Simulation summary

## Ca2HfZrSb4 (P2/m)
HISS results
density of states N(E) averaged over approximately E_F ± 0.2 eV: 0.117 states/eV per atom

## BaCu2BP (I4mm)
OFR2 results
density of states N(E) averaged over approximately E_F ± 0.2 eV: 0.430 states/eV per atom

## BaCuZn2 (R3m)
DFT-PBEsol results
density of states N(E) averaged over approximately E_F ± 0.2 eV: 0.591 states/eV per atom
average band velocity magnitude at E_F: 5.214 10⁵ m/s
Voigt–Reuss–Hill shear modulus: 16.51 GPa
VRH Young's modulus: 44.44 GPa
stiffness matrix element C11: 106.6 GPa
stiffness matrix element C12: 39.96 GPa

## V3MoO6 (R3)
DFT-PBEsol results
density of states N(E) averaged over approximately E_F ± 0.2 eV: 0.328 states/eV per atom
spin polarization near E_F: 42.75 %
maximum spin magnetic moment on a single atom: 1.044 μ_B

## BaLaZn2Si2 (P-3m1), +2% (0001) biaxial strain
DFT-r2SCAN results
density of states N(E) averaged over approximately E_F ± 0.2 eV: 0.538 states/eV per atom
strain energy E_s: 8.489 meV/atom
average in-plane normal stress (+ tensile, − compressive): 2.692 GPa

## HfMoV4 (F-43m)
DFT-HSE06 results
density of states N(E) averaged over approximately E_F ± 0.2 eV: 1.153 states/eV per atom
stiffness matrix element C11: 150.9 GPa
stiffness matrix element C12: 227.1 GPa
stiffness matrix element C44: 25.28 GPa

## MgCoNi2C (P4/mmm)
DFT (LDA) results
density of states N(E) averaged over approximately E_F ± 0.2 eV: 0.694 states/eV per atom

## Ca2CuAuO4 (P4/mmm)
optB86b-vdW results
density of states N(E) averaged over approximately E_F ± 0.2 eV: 0.689 states/eV per atom

## Ca2AuB (R3m)
DFT-r2SCAN results
density of states N(E) averaged over approximately E_F ± 0.2 eV: 0.628 states/eV per atom
average band velocity magnitude at E_F: 4.086 10⁵ m/s
direction-averaged Drude plasma frequency: 4.059 eV
ab-plane unscreened plasma frequency: 4.627 eV
Drude plasma energy ħω_p along the c axis: 2.572 eV
directionally averaged resistivity–mean free path product: 18.62 10⁻¹⁶ Ω m²

## Sc2PSe (P4/mmm)
DFT-r2SCAN results
density of states N(E) averaged over approximately E_F ± 0.2 eV: 0.372 states/eV per atom
average band velocity magnitude at E_F: 6.606 10⁵ m/s
Voigt–Reuss–Hill shear modulus: 65.86 GPa
VRH Young's modulus: 161.2 GPa
stiffness matrix element C11: 179.4 GPa
stiffness matrix element C12: 80.52 GPa

## VSnS2Se2 (P-3m1)
r²SCAN+D3(BJ) results
density of states N(E) averaged over approximately E_F ± 0.2 eV: 0.278 states/eV per atom
spin polarization near E_F: 84.82 %
Voigt–Reuss–Hill shear modulus: 10.91 GPa
VRH Young's modulus: 29.76 GPa
stiffness matrix element C11: 87.95 GPa
stiffness matrix element C12: 68.95 GPa

## Sc4AgAl3 (I4/mmm)
HISS results
density of states N(E) averaged over approximately E_F ± 0.2 eV: 0.444 states/eV per atom

## Zr2GeC (R3m), on the lattice of Ti2GeC
DFT-HSE06 results
density of states N(E) averaged over approximately E_F ± 0.2 eV: 0.298 states/eV per atom
average band velocity magnitude at E_F: 6.730 10⁵ m/s

## Ti5Ag3 (P-4m2)
DFT-r2SCAN results
density of states N(E) averaged over approximately E_F ± 0.2 eV: 0.968 states/eV per atom
spin polarization near E_F: 14.70 %

## Cu4SiP (R-3m)
DFT-r2SCAN results
density of states N(E) averaged over approximately E_F ± 0.2 eV: 0.368 states/eV per atom
direction-averaged Drude plasma frequency: 7.749 eV
ab-plane unscreened plasma frequency: 7.888 eV
Drude plasma energy ħω_p along the c axis: 7.465 eV
directionally averaged resistivity–mean free path product: 7.721 10⁻¹⁶ Ω m²
product of resistivity and electron mean free path in the ab plane: 7.380 10⁻¹⁶ Ω m²

## Ti2IrB2 (P4/mbm)
DFT-r2SCAN results
density of states N(E) averaged over approximately E_F ± 0.2 eV: 0.421 states/eV per atom

## NbTiMo2Si4 (Pm)
LDA+SOC results
density of states N(E) averaged over approximately E_F ± 0.2 eV: 0.582 states/eV per atom

## Si2Al (P4/mmm), at the lattice parameters of Ga2Al
rev-vdW-DF2 results
density of states N(E) averaged over approximately E_F ± 0.2 eV: 0.525 states/eV per atom

## Au3Hg2 (I4/mmm)
DFT-r2SCAN results
remark: doubtful
density of states N(E) averaged over approximately E_F ± 0.2 eV: 0.308 states/eV per atom

## ZrWV2 (Fm-3m)
DFT-HSE06 results
density of states N(E) averaged over approximately E_F ± 0.2 eV: 1.282 states/eV per atom
average band velocity magnitude at E_F: 4.408 10⁵ m/s

## MoAlGe (P3_212)
optB88-vdW results
density of states N(E) averaged over approximately E_F ± 0.2 eV: 0.612 states/eV per atom

## Au7Zn (Fm-3m)
MS0 results
density of states N(E) averaged over approximately E_F ± 0.2 eV: 0.313 states/eV per atom

## Hf3MoCN3 (Pm-3m)
DFT-r2SCAN results
density of states N(E) averaged over approximately E_F ± 0.2 eV: 0.253 states/eV per atom
spin polarization near E_F: -20.11 %
maximum spin magnetic moment on a single atom: 1.353 μ_B

## BaSrCa2Li (P4/mmm)
HSE12 results
density of states N(E) averaged over approximately E_F ± 0.2 eV: 1.052 states/eV per atom